{"formula": "Mn2AlSb", "sg": "P21", "case": "(100) surface, 9.9 Å film", "xc": "GGA-PBE", "γ_surf [J/m²]": 0.84}
{"formula": "ScGa2N3", "sg": "Cmc21, orthorhombic", "xc": "GGA-PBEsol", "average high-frequency dielectric constant": 6.236, "long-wavelength refractive index n∞ averaged over polarisation directions": 2.497}
{"formula": "ordered AlP0.75As0.25", "sg": "R3m, rhombohedral", "case": "neutral missing P atom (site 2 of 3), 32-atom supercell, referenced to the pure elements", "xc": "SevenNet-l3i5 (machine-learned potential)", "ΔEf [eV]": 4.15}
{"formula": "MgHfTiO5", "sg": "C2/m, monoclinic", "xc": "SevenNet-l3i5+D3(BJ) (machine-learned potential)", "V/N [Å3/atom]": 12.4}
{"formula": "Al", "sg": "Fm-3m, cubic", "case": "neutral O interstitial, 27-atom supercell, referenced to the pure elements", "xc": "GGA-PBEsol", "ΔEf [eV]": -3.63}
{"formula": "ordered In1.5Ga0.5O3", "sg": "R3, rhombohedral", "case": "Pb-on-In substitution (site 3 of 3), sublattice concentration 1/12", "xc": "GGA-PBEsol", "calculated largest gap near EF [eV]": 0.806, "calculated energy gap between occupied and unoccupied states [eV]": 0.000}
{"formula": "ordered Sn0.25Si0.75(11-20) surface", "sg": "R3m, rhombohedral", "case": "8.1 Å slab, dangling bonds saturated with H", "xc": "HSE06", "ionization potential (IP) [eV]": 5.07}
{"formula": "TiMo3N2(010) surface", "sg": "Imm2, orthorhombic", "case": "t_film = 4.2 Å", "xc": "PET-MAD-S 1.6 (machine-learned potential)", "γ_surf [J/m²]": 1.89}
{"formula": "CrB-type NiB(001) surface", "case": "t_film = 5.9 Å", "xc": "GGA-PBEsol", "γ_surf [J/m²]": 2.82}
{"formula": "AlSb", "sg": "P3m1, trigonal", "case": "Ge-on-Al substitution, sublattice concentration 1/18", "xc": "GGA-PBEsol", "cell parameter a [Å]": 4.359, "cell length c [Å]": 7.150, "⟨d⟩ from the doped site to its 4 NNs [Å]": 2.717, "relative change in mean atomic volume [%]": 0.307}
{"formula": "Tl2BiSbSe4", "sg": "C2/m", "xc": "PET-OMat-S (machine-learned potential)", "lowest Γ-point phonon frequency excluding acoustic modes (imaginary reported as negative) [cm^-1]": 30.24}
{"formula": "TiSnS3Se", "sg": "P3m1, trigonal", "case": "In-on-Ti substitution (next to 3 S and 3 Se), sublattice concentration 1/6", "xc": "r2SCAN+D3(BJ)", "energy of substitution [eV]": 3.15}
{"formula": "MgSiN2(11-20) surface", "sg": "P3m1, trigonal", "case": "t_film = 6.2 Å", "xc": "GGA-PBE", "γ_surf [J/m²]": 0.92}
{"formula": "ilmenite-type MgSnO3", "sg": "R-3, rhombohedral", "case": "Cu-on-Mg substitution, sublattice concentration 1/8", "lab value": "MgSnO3 (phase not stated): optical gap 3.38 eV (film, direct allowed, spray-deposited from 1:1 Mg:Sn solution, annealed at 500 C, Tauc plot)", "xc": "PBE+D3(BJ)", "calculated largest gap near EF [eV]": 1.167, "calculated energy gap between occupied and unoccupied states [eV]": 0.000}
{"formula": "CuAu-ordered In0.5Ga0.5P", "case": "neutral missing Ga atom, 32-atom supercell, referenced to the pure elements", "xc": "MS2", "remark": "doubtful: it includes the strain energy of another functional's geometry", "ΔEf [eV]": 4.84}
{"formula": "ordered GeS0.5Se0.5", "case": "neutral antisite S on the Se sublattice in a sheet, simulation box of 36 atoms", "xc": "GGA-PBEsol", "CBM depth below vacuum [eV]": 3.38}